monoclinic Al$_2$CaLi$_2$MgN$_4$ in No. 7 by DFT-r2SCAN => r2SCAN electronic dielectric constant 4.57
orthorhombic GaLaSb$_2$ in No. 63 by r2SCAN+rVV10, with faces that a learned potential relaxed and DFT didn't => E$_f$ (5 nm NP, from slabs relaxed by MLIP, not DFT) -0.657 eV per atom
rhombohedral Ag$_3$F$_6$In in No. 148 by r2SCAN+rVV10 => average volume per atom 14.5 A^3/atom
triclinic AlAs$_4$GaOs$_4$Pd$_2$Te$_6$ in No. 2 by DFT-HSE06 => calculated bandgap energy 0.74 eV
TiTaN2 in Cm by DFT-r2SCAN => K$_0$ 286 GPa
LiBiO3 in Pnna by r2SCAN+U => E$_f$ -1.42 eV per atom
orthorhombic InNiO$_3$ in No. 62 by DFT-r2SCAN => magnetic moment per atom 0.20 μ_B/atom
PbVO3(OH) in P-1, (011) surface by r2SCAN+rVV10 => surface formation energy 0.35 J/m2
AgCd2BS4 in I-42m by DFT-r2SCAN => shear modulus 23 GPa, Young's modulus (Y) 61 GPa
tetragonal Ga$_4$Sb$_2$SnTe in No. 121 by r2SCAN+rVV10 => average volume per atom 28.9 A^3/atom
hexagonal C$_4$GeSi$_3$ (11$\bar{2}$0) in No. 186 by r2SCAN+rVV10 => surface formation energy 2.88 J/m2
tetragonal Ba$_4$BiCaGe$_2$ in No. 140 by DFT-r2SCAN (remark: the magnetic order is undecided) => magnetic moment per atom 0.12 μ_B/atom